At the r²SCAN level, intermetallic Zr3IrGa3 (space group Cmcm) shows a density of states at the Fermi energy including spin-orbit interaction of 0.53 per eV per atom.
According to r²SCAN+U shifted to the HSE06 gap, CaMn4O8 (calcium manganese oxide) (space group C2/m) has a long-wavelength limit of the optical refractive index n∞ of 2.08, an electronic dielectric constant of 4.31, a refractive index at a wavelength of 589 nm of 2.16, a long-wavelength Δn of 0.325, a birefringence Δn at 589 nm of 0.371 and a Vd of 17.
At the r²SCAN level, intermetallic Hf3Zr3IrBi2 (space group P-62m) shows a density of states at the Fermi level of 0.59 per eV per atom.
At the r²SCAN level, intermetallic Hf3Cu4Ga4 (space group Immm) shows a mean Bader atomic volume of hafnium of 14.9 Å3, a mean Bader atomic volume of copper of 14.1 Å3 and a mean Bader atomic volume of gallium of 17.1 Å3.
At the r²SCAN level, intermetallic Sc3Pd2Ga9 (space group Immm) shows a free-carrier plasma energy without interband screening of 2.50 eV, a smallest eigenvalue of the unscreened plasma frequency tensor of 2.29 eV, an energy of the lowest-lying plasmon of 14.82 eV, a localised surface plasmon Q factor (−ε1/ε2) for 633 nm light of 0.02, a percentage of solar radiation absorbed by an opaque slab of 40 % and a fraction of daylight transmitted by a 10-nm-thick film of 16 %.
According to r²SCAN, SrRh6Sb4 (strontium rhodium antimonide) (space group P-6m2) has a spectral reflectance R(λ) at 450 nm of 46 %, a spectral reflectance R(λ) at 550 nm of 54 %, a spectral reflectance R(λ) at 633 nm of 51 % and a spectral reflectance R(λ) at 650 nm of 50 %.
At the r²SCAN level, intermetallic Ca8Ag2Bi (space group C2/m) shows a spectral reflectance R(λ) at 450 nm of 47 %, a spectral reflectance R(λ) at 550 nm of 54 %, a spectral reflectance R(λ) at 633 nm of 63 % and a spectral reflectance R(λ) at 650 nm of 64 %.
According to r²SCAN+rVV10 shifted to the HSE06 gap, EuLuCuTe3 (space group Cmcm) has a long-wavelength limit of the optical refractive index n∞ of 2.95, an electronic dielectric constant of 8.73, a refractive index at a wavelength of 589 nm of 3.11, a long-wavelength Δn of 0.098, a birefringence Δn at 589 nm of 0.060 and a threshold energy for direct absorption of 1 per micrometer of 1.24 eV.
According to r²SCAN, CaU3P4 (space group Cmmm) has a ratio of absorption cross-section to particle volume for a small sphere suspended in water at wavelengths of 400 to 700 nm of 11 μm²/μm³ and a ratio of absorption cross-section to particle volume for a small sphere suspended in water at wavelengths of 700 to 1350 nm of 8.0 μm²/μm³.
According to r²SCAN+U shifted to the HSE06 gap, Ni3PtO2(BO3)2 (space group C2/m) has an index of refraction at 33° to the a-axis for a wavelength of 589 nm of 2.15, a refractive index along the b axis at 589 nm of 2.20 and a n (λ = 589 nm, E at 33° to c) of 2.30.
At the r²SCAN level, Yb2SnNbO6 (ytterbium tin niobium oxide) (space group C2/m) shows an Yb-5d N(EF) per eV per Yb atom of 0.042, an Yb-4f N(EF) per eV per Yb atom of 5.07, a Sn-5s N(EF) per eV per Sn atom of 0.002, a Sn-5p N(EF) per eV per Sn atom of 0.068, a Nb-4d N(EF) per eV per Nb atom of 0.074 and an O-2p N(EF) per eV per O atom of 0.035.
According to r²SCAN, intermetallic Ti3V3Ga2 (space group Pmm2) has a cell volume per atom of 15.2 Å^3/atom.
At the r²SCAN+rVV10 level, C14H11NO (space group P-1) shows a cell volume per atom of 9.2 Å^3/atom.
At the r²SCAN+rVV10 shifted to the HSE06 gap level, C15H18BrNO3 (space group P2_1) shows an index of refraction at 589 nm approximately perpendicular to the bc-plane of 1.68, a refractive index along the b axis at 589 nm of 1.72 and a n (λ = 589 nm, E at 7° to c) of 1.80.
At the r²SCAN+rVV10 level, intermetallic InBi (space group F-43m) shows a density of states at the Fermi energy including spin-orbit interaction of 0.08 per eV per atom.
According to r²SCAN, intermetallic La2Ni2Sn3 (space group Cmcm) has a cell volume per atom of 23.4 Å^3/atom.